Task: estimate the PBEsol result for amorphous Rh20Si80 (melt-quenched) (remark: a learned potential made the glass).
Answer: typical nearest-neighbour Rh–Rh separation 2.87 angstrom, typical distance from Rh to its nearest Si neighbor 2.35 angstrom and typical nearest-neighbour Si–Si separation 2.36 angstrom

Task: estimate the PBEsol result for randomly distributed substitutional Al on Rh sites in RhAl in Pm-3m, No. 221 (11.8 defects per 100 lattice sites, i.e. 24% of the Rh sublattice) (remark: a cell changed shape, which a film might not allow).
Answer: typical Rh–Rh nearest-neighbor distance 2.95 angstrom, typical nearest-neighbor distance from Rh to Al 2.53 angstrom and typical Al–Al nearest-neighbor distance 2.66 angstrom

Task: estimate the PBEsol result for a random distribution of rhodium vacancies in RhSi in Pnma, No. 62 (12.0 defects per 100 lattice sites, i.e. 24% of the Rh sublattice).
Answer: typical Rh–Rh nearest-neighbor distance 2.84 angstrom, typical nearest-neighbor distance from Rh to Si 2.37 angstrom and typical Si–Si nearest-neighbor distance 2.62 angstrom